Calculated properties

A 2D sheet of VPBr in P6_3mc, hexagonal (2L) was studied in PBE+D3(BJ), where its cleaving energy equals 0.70 J m⁻².

A neutral P-on-B antisite (4-fold site) in B2NP in P3m1 (36-atom cell, from the pure elements) was studied in GGA-PBEsol (remark: doubtful: it includes the strain energy of another functional's geometry), where its defect formation enthalpy ΔHf equals 5.20 eV.